Calculated properties

When Pd2P (Fm-3m) is calculated with PET-OMat-S (machine-learned potential), the longitudinal sound speed in the polycrystalline material is 4.623 km/s, the polycrystalline shear wave velocity is 1.656 km/s and the θD from elastic constants is 223.8 K.

We ran PET-OMat-S (machine-learned potential) on Pb4Sn4Se2Te3S3 (#6) and found that its G_VRH is 15.07 GPa, its polycrystalline Young's modulus (Hill) is 38.31 GPa, its largest normal-mode wavenumber at the simulation cell's Brillouin-zone center is 205.8 1/cm, its ΔE_mix vs. R3m Pb2Sn2SeTe3 and R3m Pb2Sn2SeS3 is 29.33 meV/atom, its Poisson's ratio from the Hill-averaged bulk and shear moduli is 0.271 and its longitudinal sound speed in the polycrystalline material is 2.728 km/s.

When Ti substituting for In in InAl4P2As3 (I-4m2) (1 in 5) is calculated with r²SCAN+rVV10, the substitution energy is -0.2 eV.

When BaSrAu2P2 (#119) is calculated with DFT (r2SCAN), the a-axis lattice constant is 4.407 Å, the lattice constant c is 15.14 Å, the D_calc is 7.688 g/cc, the mean distance to the closest neighbouring atom is 2.722 Å and the mean separation ⟨d⟩ between phosphorus and its 3 closest neighbors is 2.456 Å.

We ran hybrid DFT (HSE06) on Al7BSb8 (Imm2) and found that its E_form is -0.1 eV atom⁻¹.

We ran DFT (PBEsol) on the (010) surface of In4AlN5 (Cm) (3.4 Å film) (remark: doubtful: the cells may differ in a second way, such as a distortion that only some of them made, so their differences needn't come from the stated change) and found that its ionisation energy is 5.2 eV.

We ran DFT (r2SCAN) on Bi on the Ge site (BiGe) in cadmium metagermanate perovskite (1 in 8) and found that its substitution energy is 3.5 eV.

We ran HISS on the (110) surface of LiNi2Si (Fm-3m) (9.7 Å film) and found that its vacuum work function is 3.9 eV.

We ran DFT (r2SCAN) on the (11-20) surface of In5N2As2Sb (#160) (6.0 Å film) and found that its computed E_gap is 0.3 eV.

When the (110) surface of Zr4ZnIn (#12) (7.2 Å film) is calculated with DFT (PBEsol), the E_surf is 1.7 J m⁻².

When Ca5Pd2 (#15) is calculated with DFT (PBEsol), the computed E_gap is 0.0 eV.

We ran DFT (r2SCAN) on the (10-10) surface of Au3Cu (#194) (9.7 Å film) (remark: doubtful) and found that its vacuum work function is 5.1 eV.

We ran PET-OMat-S (machine-learned potential) on the (101) surface of Ta5Cu4Ge4 (#87) (6.9 Å film) and found that its E_surf is 1.9 J m⁻².

We ran hybrid DFT (HSE06) on a neutral Hf-on-Co antisite in HfCoPtIn (R3m) (32-atom cell, from the pure elements) (remark: doubtful: it includes the strain energy of another functional's geometry) and found that its defect formation enthalpy ΔHf is 2.8 eV.

We ran r²SCAN+SOC on Mg5PbNb2Ir8 (P4/mmm) (far pair) (remark: doubtful: the average over energy may be far from the value at the Fermi level itself, and can even change the other way) and found that its average DOS within approximately ±0.4 eV of the Fermi level is 0.358 states/eV per atom.

When the (001) surface of BaHfSe3 (Cmcm) (13.0 Å film) is calculated with hybrid DFT (HSE06), the computed Eg^dir is 1.711 eV.

We ran hybrid DFT (HSE06) on a neutral Ca interstitial in CaMg8Al4 (C2/m) (26-atom cell, from the pure elements) (remark: doubtful: it includes the strain energy of another functional's geometry) and found that its defect formation enthalpy ΔHf is 2.2 eV.

When a neutral vacant O site (Va_O) (site 3 of 3) in V2AgO6 (#2) (36-atom cell) is calculated with MS1, the total spin magnetic moment of the cell is 2 μB and the highest spin moment of any atom is 0.399 μB.

We ran DFT (r2SCAN) on Ni2AuGa (#51) and found that its a-axis lattice constant is 5.930 Å, its unit-cell parameter b is 2.811 Å, its lattice constant c is 6.185 Å, its D_calc is 12.37 g/cc, its mean distance to the closest neighbouring atom is 2.505 Å and its minimum interatomic distance is 2.445 Å.

We ran DFT (PBEsol) on W2MoN3 (#187) and found that its incompressibility is 393 GPa.

When the (11-20) surface of MgZn2O3 (#164) (7.5 Å film) is calculated with optB88-vdW (remark: doubtful: it includes the strain energy of another functional's geometry), the E_surf is 2.2 J m⁻².

We ran SCAN+rVV10 on Mg2Sc2Cu (I4/mmm) and found that its average DOS within approximately ±0.2 eV of the Fermi level is 0.644 states/eV per atom.

We ran DFT (r2SCAN) on NaAgC2 (#123) and found that its computed E_gap is 1.2 eV.

When a neutral vacant Ba site (VBa) (next to 5 Ag and 2 Ga) in Ba4Ag3Ga (#25) (32-atom cell, from the pure elements) is calculated with SevenNet-0 (machine-learned potential), the defect formation enthalpy ΔHf is 1.5 eV.

When SmScSi (#139) is calculated with hybrid DFT (HSE06), the average DOS within approximately ±0.2 eV of the Fermi level is 0.260 states/eV per atom, the spin polarization around the Fermi energy is 56.32 % and the highest spin moment of any atom is 5.832 μB.

When a neutral W vacancy in TiNbWRu (Pmmm) (32-atom cell, from the pure elements) is calculated with PET-OMat-S (machine-learned potential), the defect formation enthalpy ΔHf is 1.8 eV.

When a neutral Al-on-Cr antisite defect (AlCr) in CrGa2AlO6 (#146) (40-atom cell) is calculated with r²SCAN+rVV10, the total spin magnetic moment of the cell is 9 μB and the highest spin moment of any atom is 2.556 μB.

We ran hybrid DFT (HSE06) on the neutral Zr self-interstitial (Zr_i) in Zr2N2O (#139) (25-atom cell, from the pure elements) (remark: doubtful: it includes the strain energy of another functional's geometry) and found that its defect formation enthalpy ΔHf is 2.3 eV.

When a neutral Ti-on-Zn antisite in ZnTiN2 (I-42d) (40-atom cell, from the pure elements) is calculated with hybrid DFT (HSE06) (remark: doubtful: it includes the strain energy of another functional's geometry), the defect formation enthalpy ΔHf is -1.1 eV.

When NpSeO5 (P21/m) is calculated with TM, the highest spin moment of any atom is 1.110 μB.

We ran hybrid DFT (HSE06) on a (10-10) film of Mg2Ir3Sb (about 8 Å thick (on the ordered crystal's own axes), with In for the outermost Mg) and found that its computed E_gap is 0.0 eV.

We ran DFT (PBEsol) on SrLaCo2O5 (P4/mmm) and found that its average DOS within approximately ±0.4 eV of the Fermi level is 0.750 states/eV per atom, its spin polarization around the Fermi energy is -55.67 % and its highest spin moment of any atom is 1.395 μB.